Simulation summary

B19 PtTi (space group Pmma) | r²SCAN | lowest zone-centre optic mode frequency (negative when imaginary) 70.41 cm-1
In5CuY (space group P4/mmm) | HSE | lowest zone-centre optic mode frequency (negative when imaginary) 63.92 cm-1
Ag2SrGeS4 (space group I222) | r²SCAN | lowest zone-centre optic mode frequency (negative when imaginary) 53.74 cm-1
PtPd2V (space group P4/mmm), -2.4% (100) biaxial strain | HSE (remark: doubtful: the cells may be in different spin or electronic states, so their differences needn't come from the stated change) | lowest zone-centre optic mode frequency (negative when imaginary) 104.9 cm-1
Ga6Ir2CeLa (space group Amm2), +2% (001) biaxial strain | MACE-MPA-0 (machine-learned potential) | lowest zone-centre optic mode frequency (negative when imaginary) 43.04 cm-1
RuCu4 (space group R-3m) | MACE-MPA-0 (machine-learned potential) | lowest zone-centre optic mode frequency (negative when imaginary) 64.55 cm-1
Pt3Mn2 (space group I4/mmm) | r²SCAN (remark: not the ground state) | lowest zone-centre optic mode frequency (negative when imaginary) 68.96 cm-1
CuLuSe2 (space group Pnma) | GGA-PBEsol | lowest zone-centre optic mode frequency (negative when imaginary) 33.03 cm-1 | Tr(κL)/3 at 300 K 1.412 W/mK | average κL at 300 K (isotopically pure) 1.414 W/mK